Compound & Symmetry & Case & Theory & Remark & Result & observed \\
\hline
2H-molybdenum ditelluride & P6$_{3}$/mmc & two-dimensional crystal, 3 layers & GLLB-SC & - & electron effective mass 0.54 m_0 & - \\
AlN (aluminum nitride) & - & slab cut parallel to the (110) plane, about 11 Å thick, with B for the outermost Al & rSCAN & - & calculated bandgap 1.73 eV & - \\
tetragonal IrPt & P4/mmm & - & PW91 & - & DOS near E$_{F}$ (about ±0.4 eV) 1.388 states/eV per atom; directionally averaged bare plasma frequency 8.276 eV; ab-plane unscreened plasma frequency 8.089 eV; ħω_p,c 8.637 eV; directionally averaged resistivity–mean free path product 4.055 10⁻¹⁶ Ω m²; in-plane ρ$_{0}$ × λ (⊥ c) 4.287 10⁻¹⁶ Ω m² & - \\
rhombohedral GaP (gallium phosphide) & R-3m & (0001) surface, 6.4 Å film & GGA-PBE & - & E$_{surf}$ 0.75 J m⁻² & GaP (zinc-blende, F-43m): surface energy 1.9 J/m² ((110) face) \\
orthorhombic K$_{2}$NiAs$_{2}$ & Cmcm & (100) surface, 9.6 Å film & LDA & - & E$_{surf}$ 0.42 J m⁻² & - \\
CoNiGeSi & Pmc21 & (010) surface, 11.6 Å film & LDA & - & DOS near E$_{F}$ (about ±0.2 eV) 0.356 states/eV per atom & - \\
orthorhombic GeSiO$_{4}$ & C222$_{1}$ & $\mathrm{P_{O}}$ (site 1 of 2), 1 in 16 & PBE0@PBE & - & calculated largest eigenvalue gap in the neighborhood of the Fermi level 3.397 eV; calculated energy of the lowest unoccupied state relative to the highest occupied state 3.397 eV; net spin magnetization integrated over the cell 1 μ_B; largest on-site spin moment 0.319 μ_B & - \\
Pd5Ni & P-3m1 & (10-10) surface, 4.8 Å film & WC & doubtful: it includes the strain energy of another functional's geometry & E$_{surf}$ 1.97 J m⁻² & - \\
rhombohedral InGaSe$_{2}$ & R3m & two-dimensional crystal, 2 layers & PBE+D3(BJ) & - & mean distance to the closest neighbouring atom 2.573 Å; separation of the outermost nuclei along the surface normal 13.28 Å; average spacing between neighboring layers 8.150 Å & - \\
monoclinic InGaSeTe & Cm & two-dimensional crystal, 3 layers & rev-vdW-DF2 & doubtful & ionisation energy 5.34 eV & - \\
hexagonal TiMoS$_{4}$ & P-6m2 & - & r2SCAN+D3(BJ) & - & unit cell dimension a 3.243 Å; cell length c 12.14 Å & - \\
orthorhombic AuHO$_{2}$ & Pmn2$_{1}$ & - & GGA-PBE & - & DOS near E$_{F}$ (about ±0.4 eV) 0.398 states/eV per atom & - \\
WReS4 & Cm & sheet, 1 layer & PBE+D3(BJ) & - & vacuum work function 4.39 eV & - \\
NiPt & C2/m & - & CHGNet 0.3.0 (machine-learned potential) & - & V/N 13.3 Å³ per atom & - \\
NiAl (nickel monoaluminide) & - & slab cut parallel to the (110) plane, about 12 Å thick, with Sn for the outermost Al & GGA-PBEsol & - & vacuum work function 4.26 eV & - \\
tetragonal MgZnSe$_{2}$ & P-4m2 & - & PET-OMAD-S (machine-learned potential) & - & V/N 24.2 Å³ per atom & - \\
La2NiSnO6 & P21/c & - & GGA-PBE & doubtful & electron effective mass 1.84 m_0 & - \\
TiPtSe2Te2 & - & Bi substituting for Te (next to 3 Ti) in a sheet, 1 in 8 & r²SCAN & - & DOS near E$_{F}$ (about ±0.4 eV) 0.324 states/eV per atom & - \\
monoclinic In$_{3}$NPAs & Cm & (010) surface, 6.1 Å film & GGA-PBE & - & electron affinity χ 4.35 eV & - \\
BP (boron phosphide) & - & slab cut parallel to the (110) plane, about 8 Å thick, with As for the outermost P & HSE06@PBE & - & calculated E$_{g}$^dir 2.211 eV & - \\
trigonal Ga$_{2}$AlPAs$_{2}$ & P3m1 & (11-20) surface, 7.9 Å film & PBE+D3(BJ) & doubtful: it includes the strain energy of another functional's geometry & E$_{surf}$ 0.90 J m⁻² & - \\
orthorhombic HfSiO$_{4}$ (hafnium silicate) & Cmmm & - & GGA-PBE & - & unit cell dimension a 6.377 Å; b-axis lattice constant 6.579 Å; cell length c 2.980 Å; density 7.186 g/cm3; mean distance to the closest neighbouring atom 1.863 Å; shortest interatomic distance 1.778 Å & HfSiO4 (zircon type (hafnon), I41/amd): density 6.97 g/cm³ (synthetic) \\
CuAu-ordered InGaSb$_{2}$ & P-4m2 & - & GGA-PBE & - & unit cell dimension a 4.539 Å; cell length c 6.443 Å & - \\
orthorhombic LiCaN & Pnma & (010) surface, 3.6 Å film & TPSS & - & ionisation energy 2.28 eV & - \\